Relaxed structures from a DFT study of these cases:
- the reaction Zr(HCOO)2* + F* + HCOOH(g) → Zr(HCOO)3* + HF(g) at the added Zr atom (originally bonded to 6 F) on β-ZrF4(100) with one added ZrF4 unit
- the reaction Zr(HCOO)3* + F* → ZrF(HCOO)3(g) at the added Zr atom (originally bonded to 6 F) on β-ZrF4(100) with one added ZrF4 unit
- the reaction Zr* + 4 F* → ZrF4(g) at the added Zr atom (originally bonded to 6 F) on β-ZrF4(100) with one added ZrF4 unit
- the reaction Zr* + 4 F* + 3 HCOOH(g) → ZrF(HCOO)3(g) + 3 HF(g) at the added Zr atom (originally bonded to 6 F) on β-ZrF4(100) with one added ZrF4 unit
- the etch reaction ZrF4(s) + 3 HCOOH(g) → ZrF(HCOO)3(g) + 3 HF(g) of bulk ZrF4 (C2/c)
- the added Zr atom (originally bonded to 6 F) carrying 2 HCOO (the surface has 2 F fewer) on β-ZrF4(100) with one added ZrF4 unit
- the added Zr atom (originally bonded to 6 F) carrying 3 HCOO (the surface has 3 F fewer) on β-ZrF4(100) with one added ZrF4 unit

They can include metastable forms and reference structures, such as a clean host or a free molecule. Learned potentials proposed many of the starting structures, and made any amorphous part.

A slab (C3F129H3O6Zr33), relaxed in r2SCAN+rVV10 with the first 54 atoms held:
174
Lattice="12.5928 0 0 3.1541 12.1914 0 0 0 35" pbc="T T F"
F 8.293 0.229 6.013
F 3.203 1.425 6
F 3.574 6.325 6.014
F 11.076 7.521 6
F 10.513 4.226 6.604
F 6.764 6.041 6.618
F 5.794 10.322 6.604
F 14.638 12.137 6.617
F 1.495 4.386 6.896
F 9.369 10.482 6.896
F 5.878 0.895 7.079
F 13.751 6.991 7.079
F 4.005 3.724 7.285
F 11.879 9.819 7.285
Zr 4.113 1.719 7.613
Zr 2.83 5.574 7.57
Zr 11.987 7.815 7.613
Zr 10.704 11.67 7.57
F 10.845 2.102 8.087
F 6.126 8.197 8.088
F 8.74 5.354 8.188
F 4.021 11.45 8.188
F 11.486 5.972 8.32
F 6.767 12.068 8.32
F 4.787 5.819 8.4
F 12.66 11.915 8.4
Zr 11.532 0.152 8.48
Zr 10.416 4.125 8.471
Zr 6.812 6.248 8.48
Zr 5.697 10.221 8.471
F 7.436 0.999 9.049
F 2.662 2.151 9
F 2.717 7.094 9.049
F 10.536 8.247 9.001
F 0.376 1.393 9.327
F 5.309 2.244 9.284
F 8.855 3.015 9.265
F 12.305 3.808 9.312
F 6.688 4.335 9.289
F 8.249 7.488 9.327
F 13.182 8.34 9.285
F 4.135 9.111 9.265
F 7.586 9.904 9.312
F 14.561 10.431 9.289
F 2.225 4.56 9.396
F 10.1 10.656 9.396
F 10.72 0.757 10.428
Zr 7.088 2.545 10.386
Zr 1.327 2.974 10.4
F 10.132 5.055 10.414
F 6.001 6.853 10.428
Zr 2.369 8.641 10.386
Zr 9.201 9.069 10.4
F 5.413 11.15 10.414
F 1.834 1.19 11.447
F 11.013 9.443 11.423
F 6.214 0.967 11.464
F 8.644 1.637 11.475
F 3.092 3.343 11.493
F 8.033 4.047 11.453
F 14.073 7.073 11.474
F 9.717 7.302 11.46
F 3.923 7.734 11.499
F 13.501 9.586 11.542
F 3.311 10.14 11.478
F 8.686 10.738 11.544
F 12.285 2.457 11.559
F 5.617 3.484 11.552
F 13.396 4.643 11.56
F 7.561 8.557 11.562
Zr 9.384 5.391 12.33
F 7.493 6.188 12.331
F 12.221 0.095 12.365
Zr 10.612 1.47 12.362
F 10.302 3.493 12.371
Zr 5.885 7.556 12.374
F 5.576 9.58 12.392
Zr 4.666 11.483 12.353
F 5.093 5.686 12.787
F 11.385 5.697 12.795
F 6.675 11.783 12.76
F 12.993 11.783 12.762
F 2.686 5.177 13.146
Zr 12.177 9.914 13.115
F 10.593 11.318 13.058
F 4.604 1.784 13.154
Zr 4.285 3.807 13.172
Zr 13.396 5.982 13.205
F 12.479 7.892 13.217
Zr 8.682 12.091 13.167
F 10.449 8.981 13.846
F 9.257 1.799 13.935
F 1.507 0.643 13.964
F 2.645 2.818 14.045
F 8.615 4.33 13.977
F 9.345 6.718 13.978
F 2.2 7.359 13.991
F 4.6 7.902 14.019
F 8.374 10.208 14.037
F 6.867 1.21 14.088
F 11.788 1.872 14.073
F 6.218 3.621 14.052
F 13.075 4.034 14.057
F 7.126 7.94 14.059
F 14.094 9.75 14.071
F 3.942 10.406 14.072
F 4.769 0.227 15.138
Zr 7.834 2.759 15.118
F 4.137 4.552 15.114
Zr 8.902 8.425 15.087
F 11.999 10.71 15.065
Zr 0.958 2.286 15.166
F 12.792 6.245 15.159
Zr 3.085 8.822 15.158
F 10.733 7.602 15.889
F 9.626 3.193 16.055
F 0.171 0.626 16.152
F 8.31 0.985 16.201
F 2.627 1.414 16.249
F 3.484 7.018 16.239
F 13.881 8.294 16.22
F 7.358 9.33 16.191
F 9.826 9.934 16.227
F 6.095 2.298 16.289
F 1.885 3.841 16.268
F 4.878 9.119 16.306
F 7.454 4.388 16.356
F 8.242 7.001 16.449
F 12.163 3.034 16.516
F 2.679 10.339 16.488
Zr 11.307 11.257 16.96
Zr 4.538 1.18 17.051
Zr 3.318 5.113 17.051
F 5.379 5.48 17.12
Zr 12.329 7.221 17.127
F 9.417 12.121 17.222
F 11.528 5.381 17.34
F 13.264 11.684 17.265
F 4.033 3.164 17.446
F 14.047 6 17.392
F 11.988 9.358 17.391
F 6.741 11.515 17.478
Zr 7.281 5.737 17.938
Zr 6.214 9.592 17.885
Zr 10.612 3.438 17.959
Zr 15.38 11.862 17.992
F 9.193 5.015 18.095
F 6.161 7.568 18.075
F 11.267 1.477 18.319
F 4.415 10.469 18.296
F 10.487 7.559 18.379
F 8.237 9.377 18.533
F 9.006 2.553 18.56
F 1.068 0.731 18.697
F 4.751 1.132 18.932
F 3.457 5.333 18.919
O 13.069 7.652 19.049
O 11.126 11.397 18.999
F 6.67 4.6 19.303
F 8.174 6.923 19.385
F 14.609 10.97 19.499
F 11.456 3.93 19.583
Zr 9.56 8.411 19.996
C 12.796 8.398 20.035
O 6.045 9.527 19.978
C 10.413 11.477 20.043
O 11.67 8.834 20.353
O 9.717 10.546 20.487
H 7.274 0.238 20.583
H 13.642 8.686 20.668
C 6.646 9.297 21.072
O 7.81 8.89 21.215
F 9.88 7.202 21.404
H 6.058 9.482 21.98

A slab (C3F129H3O6Zr33), relaxed in r2SCAN+rVV10 with the first 54 atoms held:
174
Lattice="12.5928 0 0 3.1541 12.1914 0 0 0 35" pbc="T T F"
F 8.293 0.229 6.013
F 3.203 1.425 6
F 3.574 6.325 6.014
F 11.076 7.521 6
F 10.513 4.226 6.604
F 6.764 6.041 6.618
F 5.794 10.322 6.604
F 14.638 12.137 6.617
F 1.495 4.386 6.896
F 9.369 10.482 6.896
F 5.878 0.895 7.079
F 13.751 6.991 7.079
F 4.005 3.724 7.285
F 11.879 9.819 7.285
Zr 4.113 1.719 7.613
Zr 2.83 5.574 7.57
Zr 11.987 7.815 7.613
Zr 10.704 11.67 7.57
F 10.845 2.102 8.087
F 6.126 8.197 8.088
F 8.74 5.354 8.188
F 4.021 11.45 8.188
F 11.486 5.972 8.32
F 6.767 12.068 8.32
F 4.787 5.819 8.4
F 12.66 11.915 8.4
Zr 11.532 0.152 8.48
Zr 10.416 4.125 8.471
Zr 6.812 6.248 8.48
Zr 5.697 10.221 8.471
F 7.436 0.999 9.049
F 2.662 2.151 9
F 2.717 7.094 9.049
F 10.536 8.247 9.001
F 0.376 1.393 9.327
F 5.309 2.244 9.284
F 8.855 3.015 9.265
F 12.305 3.808 9.312
F 6.688 4.335 9.289
F 8.249 7.488 9.327
F 13.182 8.34 9.285
F 4.135 9.111 9.265
F 7.586 9.904 9.312
F 14.561 10.431 9.289
F 2.225 4.56 9.396
F 10.1 10.656 9.396
F 10.72 0.757 10.428
Zr 7.088 2.545 10.386
Zr 1.327 2.974 10.4
F 10.132 5.055 10.414
F 6.001 6.853 10.428
Zr 2.369 8.641 10.386
Zr 9.201 9.069 10.4
F 5.413 11.15 10.414
F 6.211 0.958 11.446
F 1.82 1.194 11.447
F 14.071 7.051 11.446
F 11.001 9.471 11.434
F 8.642 1.643 11.491
F 3.097 3.331 11.491
F 8.031 4.05 11.468
F 13.385 4.638 11.542
F 9.707 7.294 11.456
F 3.921 7.742 11.495
F 3.314 10.151 11.459
F 8.693 10.744 11.537
F 12.274 2.459 11.557
F 5.63 3.483 11.56
F 7.56 8.557 11.57
F 13.503 9.568 11.552
Zr 4.663 11.488 12.339
F 12.21 0.097 12.375
Zr 10.602 1.464 12.372
F 10.292 3.488 12.393
Zr 9.379 5.385 12.353
F 7.491 6.187 12.36
Zr 5.891 7.56 12.363
F 5.576 9.585 12.402
F 5.089 5.689 12.747
F 6.667 11.814 12.735
F 11.388 5.688 12.763
F 12.961 11.778 12.755
F 4.611 1.792 13.15
F 2.683 5.153 13.117
Zr 4.309 3.816 13.17
Zr 13.392 5.979 13.157
F 12.484 7.894 13.191
Zr 12.157 9.911 13.157
F 10.563 11.301 13.154
Zr 8.679 12.089 13.165
F 10.407 8.942 13.803
F 2.212 7.32 13.94
F 1.516 0.65 13.966
F 6.884 1.289 13.985
F 9.294 1.779 13.995
F 9.367 6.72 13.976
F 4.582 7.877 13.982
F 14.13 9.747 14.013
F 8.229 10.158 13.962
F 3.903 10.431 14.024
F 11.812 1.886 14.069
F 2.685 2.822 14.057
F 6.215 3.657 14.11
F 13.101 4.046 14.052
F 8.64 4.3 14.051
F 7.081 7.921 14.099
F 4.858 0.22 15.127
Zr 0.988 2.302 15.135
F 4.161 4.64 15.094
F 12.719 6.289 15.086
Zr 8.86 8.455 15.075
Zr 3.07 8.801 15.068
F 12.055 10.588 15.12
Zr 7.825 2.713 15.171
F 9.744 10.226 15.878
F 10.661 7.779 16.032
F 13.89 8.275 16.082
F 4.895 9.312 16.053
F 12.748 0.64 16.163
F 8.145 0.813 16.176
F 9.594 3.011 16.217
F 2.598 1.403 16.257
F 6.083 2.241 16.289
F 1.948 3.818 16.252
F 8.28 6.85 16.292
F 3.541 7.083 16.258
F 12.192 3.034 16.486
F 7.482 4.3 16.526
F 7.501 9.196 16.461
F 2.653 10.26 16.516
Zr 3.39 5.131 17.038
Zr 4.501 1.139 17.062
F 11.485 5.36 17.09
Zr 12.407 7.201 17.063
Zr 11.121 11.119 17.089
F 5.447 5.522 17.227
F 14.059 5.934 17.249
F 6.783 11.442 17.202
F 13.216 11.752 17.187
F 4.09 3.178 17.391
F 12.115 9.354 17.38
F 9.341 12.169 17.52
Zr 5.871 9.677 17.813
Zr 15.13 11.822 17.842
Zr 10.752 3.514 17.975
Zr 7.407 5.879 17.951
F 6.321 7.662 18.062
F 4.513 11.416 18.124
F 9.262 4.98 18.216
F 9.843 9.731 18.273
F 11.73 1.526 18.44
F 10.994 7.26 18.583
F 4.278 9.011 18.66
F 9.389 2.475 18.831
O 13.542 7.755 18.803
F 4.281 1.099 18.942
F 3.398 5.272 18.914
F 8.544 7.326 19.063
O 11.463 11.655 19.072
F 11.804 4.081 19.446
F 14.672 11.004 19.493
F 6.845 5.067 19.554
O 6.881 9.976 19.567
C 13.307 8.366 19.877
Zr 10.085 8.517 19.978
C 10.964 11.569 20.236
O 12.199 8.814 20.264
H 14.167 8.528 20.537
O 10.389 10.576 20.721
C 7.204 9.666 20.757
H 7.914 0.27 20.865
O 8.272 9.128 21.069
F 10.239 7.245 21.372
H 6.485 9.905 21.548

A slab (C3F129H3O6Zr33), relaxed in r2SCAN+rVV10 with the first 54 atoms held:
174
Lattice="12.5928 0 0 3.1541 12.1914 0 0 0 35" pbc="T T F"
F 8.293 0.229 6.013
F 3.203 1.425 6
F 3.574 6.325 6.014
F 11.076 7.521 6
F 10.513 4.226 6.604
F 6.764 6.041 6.618
F 5.794 10.322 6.604
F 14.638 12.137 6.617
F 1.495 4.386 6.896
F 9.369 10.482 6.896
F 5.878 0.895 7.079
F 13.751 6.991 7.079
F 4.005 3.724 7.285
F 11.879 9.819 7.285
Zr 4.113 1.719 7.613
Zr 2.83 5.574 7.57
Zr 11.987 7.815 7.613
Zr 10.704 11.67 7.57
F 10.845 2.102 8.087
F 6.126 8.197 8.088
F 8.74 5.354 8.188
F 4.021 11.45 8.188
F 11.486 5.972 8.32
F 6.767 12.068 8.32
F 4.787 5.819 8.4
F 12.66 11.915 8.4
Zr 11.532 0.152 8.48
Zr 10.416 4.125 8.471
Zr 6.812 6.248 8.48
Zr 5.697 10.221 8.471
F 7.436 0.999 9.049
F 2.662 2.151 9
F 2.717 7.094 9.049
F 10.536 8.247 9.001
F 0.376 1.393 9.327
F 5.309 2.244 9.284
F 8.855 3.015 9.265
F 12.305 3.808 9.312
F 6.688 4.335 9.289
F 8.249 7.488 9.327
F 13.182 8.34 9.285
F 4.135 9.111 9.265
F 7.586 9.904 9.312
F 14.561 10.431 9.289
F 2.225 4.56 9.396
F 10.1 10.656 9.396
F 10.72 0.757 10.428
Zr 7.088 2.545 10.386
Zr 1.327 2.974 10.4
F 10.132 5.055 10.414
F 6.001 6.853 10.428
Zr 2.369 8.641 10.386
Zr 9.201 9.069 10.4
F 5.413 11.15 10.414
F 6.203 0.963 11.446
F 1.815 1.187 11.447
F 11.023 9.477 11.399
F 8.641 1.639 11.485
F 3.093 3.323 11.49
F 8.033 4.047 11.465
F 13.384 4.641 11.546
F 14.072 7.066 11.467
F 9.715 7.299 11.453
F 3.925 7.742 11.512
F 13.502 9.574 11.539
F 3.313 10.143 11.476
F 8.698 10.748 11.526
F 12.281 2.452 11.561
F 5.623 3.493 11.555
F 7.563 8.554 11.574
Zr 9.385 5.391 12.345
F 7.493 6.186 12.348
Zr 4.663 11.483 12.347
F 12.212 0.088 12.383
Zr 10.606 1.464 12.362
F 10.302 3.489 12.378
Zr 5.893 7.559 12.37
F 5.58 9.583 12.399
F 6.664 11.824 12.715
F 12.97 11.775 12.743
F 5.085 5.701 12.776
F 11.391 5.699 12.772
F 4.599 1.793 13.149
F 2.678 5.152 13.101
Zr 12.164 9.909 13.128
F 10.57 11.308 13.138
Zr 4.297 3.815 13.168
Zr 13.395 5.98 13.183
F 12.493 7.897 13.229
Zr 8.672 12.083 13.161
F 10.378 8.945 13.706
F 8.189 10.156 13.917
F 1.512 0.651 13.969
F 6.863 1.287 13.973
F 9.288 1.781 13.966
F 13.084 4.033 14.043
F 8.648 4.3 14.016
F 9.364 6.716 13.98
F 2.235 7.304 13.979
F 4.616 7.911 14.037
F 14.169 9.717 13.99
F 11.801 1.87 14.076
F 2.667 2.823 14.066
F 6.207 3.664 14.081
F 7.096 7.903 14.104
F 3.965 10.422 14.084
Zr 8.877 8.483 15.044
F 4.817 0.222 15.122
Zr 0.972 2.297 15.137
Zr 7.822 2.72 15.122
F 4.117 4.617 15.093
F 12.752 6.262 15.121
Zr 3.079 8.803 15.106
F 12.123 10.599 15.082
F 9.794 10.318 15.701
F 10.745 7.859 15.922
F 8.154 0.845 16.111
F 13.908 8.249 16.141
F 0.171 0.645 16.182
F 9.563 3.026 16.199
F 2.592 1.41 16.27
F 6.085 2.285 16.278
F 1.873 3.848 16.265
F 3.524 7.052 16.273
F 4.799 9.269 16.345
F 7.467 4.364 16.379
F 8.37 6.922 16.354
F 7.536 9.276 16.403
F 12.143 3.03 16.478
F 15.153 10.313 16.465
Zr 3.326 5.127 17.043
Zr 11.153 11.15 16.994
Zr 4.518 1.173 17.054
F 11.472 5.387 17.143
Zr 12.352 7.236 17.105
F 5.392 5.438 17.171
F 13.202 11.849 17.193
F 4.033 3.18 17.38
F 14.028 5.991 17.367
F 12.182 9.415 17.366
F 6.792 11.498 17.373
F 9.349 12.172 17.405
F 6.236 7.607 17.849
Zr 15.121 11.823 17.849
Zr 7.325 5.821 17.863
Zr 10.72 3.504 17.973
Zr 6.044 9.671 17.959
F 9.859 9.728 17.988
F 4.458 11.26 18.123
F 9.198 4.927 18.161
F 10.726 7.377 18.429
F 11.766 1.522 18.472
F 9.38 2.411 18.792
F 4.482 1.191 18.947
F 3.412 5.277 18.917
O 13.223 7.735 18.999
O 11.333 11.67 19.011
F 8.326 7.174 19.119
F 7.669 9.603 19.19
F 6.781 4.91 19.421
F 14.607 10.887 19.42
F 11.724 4.069 19.476
F 4.988 9.198 19.458
Zr 9.67 8.667 19.729
C 12.87 8.404 20.005
C 10.577 11.675 20.033
O 11.744 8.923 20.222
O 9.868 10.728 20.428
H 7.414 0.409 20.621
H 13.638 8.559 20.771
O 10.118 6.965 21.138
O 8.671 8.52 21.649
C 9.273 7.435 21.94
H 9.046 6.925 22.884
